Crystal, Case, Functional, Remark, Result
gaseous Ir(thd)⁺, "doublet, cation of: (2,2,6,6-tetramethyl-3,5-heptanedionato)iridium", ωB97X-D3(BJ), -, Ir–O distance (center to ligand) 1.910 Å; O–Ir–O angle 100 degrees
surface reaction CH3C(CH2)NCCHN* → CH2C(CH2)NCCHN* + H* on the Ni-terminated δ-Ni2Si(100) surface (axes b < a < c), -, rev-vdW-DF2, -, "transition-state C–H bond length for the bond being broken 1.61 Å; imaginary frequency of the transition state (magnitude, rigid slab) 851 cm^-1; total net Bader charge of the adsorbed species in the TS geometry -1.26 e; ΔE_ZPE‡ for the forward reaction -0.14 eV"
amorphous indium gallium zinc oxide with an atomic ratio of In:Ga:Zn = 1:1:4, "O atom (bonded to 1 In and 3 Zn; 3.05 Å from the defect) at interstitial H (charge -1; as a hydroxyl; nearest metals In at 2.5 Å, Zn at 2.7 Å, Zn at 2.7 Å, Zn at 2.7 Å and Zn at 2.7 Å)", DFT-r2SCAN, "not checked against measurements; a learned potential made the glass; metals trap two of the electrons, and in HSE06 such forms are almost never as stable as charge +1; includes a lasting rearrangement of the glass; without the cell's charged background, about 0.2 eV higher per unit of positive charge; with the core hole its sign may differ", O 1s BE shift (initial state only) vs. mean O BE of the defect-free film -0.01 eV; initial-state O 1s core-level binding energy shift relative to the same atom in the defect-free structure 0.05 eV
amorphous indium gallium zinc oxide with an atomic ratio of In:Ga:Zn = 2:3:1, "O atom (bonded to 2 In and 1 Ga at 1.83 to 2.11 Å), defect-free, melt-quenched sample 2", r2SCAN with semicore states, such values missed their lab check; a learned potential made the glass, ¹⁷O quadrupole coupling constant (C_Q) 5.56 MHz